Computed values

Within RPBE, O diffusing along the Σ11 (113)[1-10] STGB of fcc Al (remark: the same calculation in r2SCAN missed its lab check) is found to have a diffusion activation energy along [1-10], including any defect formation of 0.64 eV, a diffusion activation energy along [33-2], including any defect formation of 0.86 eV, a change in diffusion activation energy from bulk to boundary (direction of lowest activation energy) of -0.37 eV and a difference between grain-boundary and bulk activation energies plus segregation energy (lowest-barrier direction) of -0.46 eV.
Within r2SCAN+rVV10//rev-vdW-DF2, the reaction CHCCHCHCO* → CHCHCCH* + CO* on Ir(100) (remark: not checked against measurements) is found to have a surface reaction energy ΔE, each adsorbate in its own cell of -1.03 eV.
A Sr substitutional on Zn in S3SeZn4 (space group P-43m) (an ordered alloy) was studied in DD-RSH-CAM, where its shortest Sr–S bond length, q = +2 equals 2.74 Å, its Sr dopant offset from the lattice site at q = +2 equals 1.52 Å, its shortest Sr–S bond length, q = 0 equals 2.71 Å and its Sr dopant offset from the lattice site at q = 0 equals 0.18 Å.
the decomposition of CHCCH* to CHC* + CH* on O-covered Ni/Si-terminated NiSi(111) at 13.0 O/nm² (1.16 nm² cell) was studied in rev-vdW-DF2 (remark: this method missed its lab check on clean surfaces' barriers; the layer has a lower arrangement that the search missed; the barrier may be too high, as the path starts above the reactants' lowest state; the surface itself rearranges; counts from the reactant's rearranged layer; the top may be too high, as its layer is in a higher form than the reactant's; may include a further rebuilding of the surface), where its ΔE_TS relative to the clean surface (gas-phase reference for both) equals 0.44 eV.
A surface O atom (bonded to Zn, and to C of the adsorbate; accepting an H bond from O; 0.7 Å above the adsorbate-free surface's top heavy atom) beside reacted HCOOH (split into OH (on Zn) and CHO (on O and Zn)) on ZnO(0001) (wurtzite, hydroxylated, 5.6 bridging OH/nm²) (coverage 0.92 per nm²) was studied in r2SCAN+rVV10 (remark: the slab has an unscreened polarization field; other products may be lower), where its O-Zn bond distance equals 2.04 Å, its length of the O-C bond to the adsorbed species equals 1.27 Å and its length of the hydrogen bond accepted from oxygen, measured between H and the acceptor equals 1.87 Å.
Within BEEF-vdW on rev-vdW-DF2 geometries, an ordered monolayer of the phosphonic acid C18H39O3P (R-PO(OH)2 → RPO3* + H2, R = octadecyl) on bare Ni(111) (3.85 molecules per nm², 1 per cell) (remark: not checked against measurements; uncertain by about 0.2 μB) is found to have a coating-induced spin moment change of the ferromagnetic slab of 0.6 μB per molecule.
Within DFT-r2SCAN, an extra S atom in amorphous Ta4N5 (in one cell, at the most stable site, with nearby atoms Ta 2.45, Ta 2.47, Ta 2.53, Ta 2.54, Ta 2.62, N 2.77 Å away) (remark: a most stable site has a host atom moved to another place, and a lower one may have been missed; a learned potential made the glass) is found to have a lowest of the three S vibrational frequencies with host atoms fixed of 290 cm⁻¹, a partial-Hessian vibrational frequency (only the S atom displaced, middle of three modes) of 330 cm⁻¹ and a ν_max of the three S modes (host fixed) of 407 cm⁻¹.
Si in an interstitial position in cubic lanthanum(III) oxide (space group Ia-3) (with the pure elements as reservoirs) was studied in rev-vdW-DF2 with HSE06 band edges (remark: a lower state may be missing; an unsure finite-size correction; not checked against measurements), where its defect formation energy at mid-gap equals -0.91 eV and its stable charge state q at midgap E_F equals 4 e.
Within DFT-HSE06, an Al–H defect pair (Al_Ti–H_i) in rutile titanium(IV) oxide (space group P4_2/mnm) (charge -1, spin 1/2, about C1 symmetry, nucleus: Al with 6 O at 1.87 to 1.97 Å, part of the defect, 3.49 Å from the atom with the most spin) is found to have a site spin magnetisation (Voronoi-cell integration) of 0.000 electrons.
Within r2SCAN on HSE06 geometries, a Cl–N defect pair (Cl_C–N_C) in 4H-carborundum (space group P6_3mc) (4H polytype, charge +1, spin 1/2, on the hexagonal site of C and the hexagonal site of C, about C1 symmetry, nucleus: N with 3 Si at 1.75 to 1.78 Å, part of the defect, 5.06 Å from the atom with the most spin) (remark: in a test radical the isotropic part was over 25% off the all-electron value) is found to have a ¹⁴N Fermi contact hyperfine constant of 0.37 MHz and a ¹⁴N dipolar HFCC A_dip (A∥ = A_iso + 2A_dip) of 0.05 MHz.
the reaction Ru(dmbd)* → Ru* + dmbd* on Al/Ru-terminated RuAl(110) (dmbd: 2,3-dimethylbutadiene) was studied in r2SCAN+rVV10//rev-vdW-DF2 (remark: the same calculation in rev-vdW-DF2 missed its lab check; a much lower path may exist; DFT didn't follow the whole path; the slab's lower magnetic state isn't used), where its activation energy from the adsorbed reactant equals 1.13 eV.
Within binary-encounter-Bethe (BEB) theory on G0W0 levels//ωB97X-D3(BJ), gaseous Nb(OH)2 (name: dihydroxoniobium) (remark: not checked against measurements) is found to have a maximum of the total ionization cross section σ_ion(E) for electron collisions of 10.5 Å² and a peak position of the electron-impact ionization cross section of 74 eV.
Within optB88-vdW//rev-vdW-DF2, the loss of one H atom from adsorbed RhH(CO)4 to the Rh(111) surface, leaving Rh(CO)4* and H* (remark: the same calculation in rev-vdW-DF2 missed its lab check; a bond is so stretched that an adsorbate may be little more than its pieces; it probably has a faster way to split) is found to have an activation energy from the adsorbed reactant of 0.03 eV.
Within r2SCAN ΔSCF on r2SCAN+rVV10 geometries, a surface Al atom (bonded to 5 O; 2.4 Å below the adsorbate-free surface's top heavy atom) beside intact adsorbed PH3 on bare amorphous Al2O3 (coverage 0.90 per nm²) (remark: its lab check passed, but had no case like this; one small patch, and a learned potential made the glass; its calibration, in a metal, may not carry over) is found to have an Al 2p3/2 core-level binding energy (CLBE, from the surface's pre-adsorption vacuum level, aligned to one measured peak) of 80.27 eV.
A Mo atom (bonded to 1 O at 2.03 Å, 8 Mo at 2.51 to 3.23 Å and 1 Y at 3.56 Å; bonded to the added Y; in the electrode's outer plane) at Y on Hf's site (3.0 Å into the monoclinic HfO2(010) from the electrode's outer plane) in a stack of monoclinic HfO2(010) sandwiched between Mo(110) electrodes with 5.6 additional O atoms/nm² was studied in PBEsol ΔSCF on r2SCAN geometries (remark: atoms' shifts narrowly missed their lab check; one small model of the interface; atoms move off their sites), where its Mo 3d5/2 CEBE (zero at E_F, scale calibrated to one measured line) equals 227.96 eV, its Mo 3d BE shift vs. the mean BE inside the defect-free electrode equals -0.23 eV, its initial-state contribution to the Mo 3d core-level shift relative to the mean line position inside the electrode without the defect equals -0.18 eV and its final-state (FS) part of the molybdenum 3d photoemission shift from the average line inside the electrode before the defect is introduced equals -0.05 eV.
Within rev-vdW-DF2, solid Y(hfac)3(C4H6N2)2 (C4H6N2 has SMILES Cn1ccnc1) (molecular crystal, space group C2/c, 2 formula units per primitive cell, hypothetical packing copied from the Dy analogue, an ordered model of a disordered crystal) is found to have a mean distance between bonded yttrium and oxygen atoms of 2.353 Å, a mean distance between bonded yttrium and nitrogen atoms of 2.456 Å, a shortest non-bonded F...H distance between molecules of 2.34 Å, a nearest C–C distance between neighbouring molecules of 3.37 Å, a shortest non-bonded F...C distance between molecules of 3.12 Å and a shortest non-bonded Y...C distance between molecules of 4.37 Å.